Computed values

Crystal & Case & Theory & Remark & Infrared intensity per cell for polarization perpendicular to the surface [km/mol] \\
\hline
α-cristobalite SiO2(101) surface with 4.9 single silanol groups per nm² & band of the Si-O stretch of OH bonded to Hf and Si (one mode per cell) at the reacting site after the step O-HfCl3* + iPrOH → O-HfCl2(OiPr)* + HCl (earlier: HfCl4 binds at O-H and loses Cl as HCl), in-plane cell area of 1.6 nm² & r²SCAN+rVV10 & not checked against measurements; the product may have lower forms & 43 \\